{"formula": "magnesium iron hydride Mg2FeH6", "sg": "Fm-3m, cubic", "xc": "r²SCAN", "CBM effective mass [mₑ]": 0.91}